Computed values

Q: What does PBEsol on HSE06 geometries give for the V_O–Ga_Hf complex in HZO (Pc) (polar orthorhombic phase, Hf and Zr in alternate (001) planes, charge -2, spin 1/2, on the O site with 2 Hf and 1 Zr at a mean 2.11 Å, about C1 symmetry, nucleus: Zr with 7 O at 2.05 to 2.30 Å, with the most spin) (remark: not checked against measurements)?
A: The ⁹¹Zr quadrupole coupling constant CQ is 24.2 MHz.

Task: estimate the PBEsol on HSE06 geometries result for Cr on Zr's site in monoclinic ZrO2 (P21/c) (charge 0, spin 1, about C1 symmetry, nucleus: Zr with 7 O at 2.04 to 2.28 Å, 3.1 Å from the atom with the most spin) (remark: not checked against measurements).
Answer: ⁹¹Zr quadrupole coupling constant CQ -25.4 MHz